Experimentally, Cu2O (Pn-3m) has a formation enthalpy of -168.6 kJ/mol, or -0.5825 eV/atom (cubic). We ran DFT-r2SCAN on Cu2O [Pn-3m] and found that its formation energy per atom is -0.49 eV atom⁻¹.
We ran PET-OMat-S (machine-learned potential) on MgLaTl [P-62m] and found that its formation energy per atom is -0.38 eV atom⁻¹.
We ran DFT-PBE on orthorhombic Br₃CdCl₃Cs₂Pb [Pmmm, #47] (remark: doubtful: it includes the strain energy of another functional's geometry) and found that its formation energy per atom is -1.45 eV atom⁻¹.
When orthorhombic Cs₂LiS₄V [Fddd, #70] is calculated with MACE-MPA-0 (machine-learned potential), the formation energy per atom is -1.23 eV atom⁻¹.
When monoclinic Cd₂HgS₆Zn₃ [Pm, #6] is calculated with DFT-PBEsol, the formation energy per atom is -0.63 eV atom⁻¹.
When orthorhombic CdO₄SiZn [I2₁2₁2₁, #24] is calculated with DFT-PBEsol, the formation energy per atom is -1.96 eV atom⁻¹.
We ran DFT-PBE on monoclinic Mo₆W [C2/m, #12] and found that its formation energy per atom is 0.00 eV atom⁻¹.
When monoclinic Ge₃Si₃Sn₂ [Cm, #8] is calculated with PET-MAD-S 1.6 (machine-learned potential), the formation energy per atom is 0.18 eV atom⁻¹.
When a 2D sheet of GeSe₅Sn₂Te is calculated with DFT (LDA), the formation energy per atom is -0.14 eV atom⁻¹.
When Sr6GaN5 [P63/mcm] is calculated with DFT-PBEsol (remark: doubtful: it includes the strain energy of another functional's geometry), the formation energy per atom is -0.71 eV atom⁻¹.
When orthorhombic Ge₂Pt [Pnnm, #58] is calculated with PET-OMAD-S (machine-learned potential), the formation energy per atom is -0.39 eV atom⁻¹.
When CsK3P2O6F2 [Pmn21] is calculated with LAK (remark: doubtful: it includes the strain energy of another functional's geometry), the formation energy per atom is -2.64 eV atom⁻¹.
When a 2D sheet of rhombohedral Ga₃H₂P₃ [R3m, #160] (1 layer) is calculated with PBE+D3(BJ), the formation energy per atom is -0.17 eV atom⁻¹.
When trigonal AlN₃ScY [P3m1, #156] is calculated with DFT-PBEsol, the formation energy per atom is -1.63 eV atom⁻¹.
We ran DFT (LDA) on HfNbS4 [P2/m] (remark: doubtful: it includes the strain energy of another functional's geometry) and found that its formation energy per atom is -1.42 eV atom⁻¹.
When rhombohedral As₄In₅P [R3m, #160] is calculated with DFT-PBE, the formation energy per atom is -0.23 eV atom⁻¹.